| Crystal | Case | Method | Remark | Binding energy (positive if bound) relative to interstitial H 7.0 Å into the 4H-SiC (Fermi level at mid-gap of 4H-SiC) [eV] | Binding energy (positive if bound) relative to interstitial H 7.0 Å into the 4H-SiC (Fermi level at the CBM of 4H-SiC) [eV] |
|---|---|---|---|---|---|
| Si vacancy with added H near the interface of SiO2 on the polar faces of 4H-SiC | distance from interface 1 3.2 Å, within 4H-SiC, (0001) Si-face in contact with SiO₂ | r2SCAN meta-GGA | one site in one model; not checked against measurements | 4.13 | 3.14 |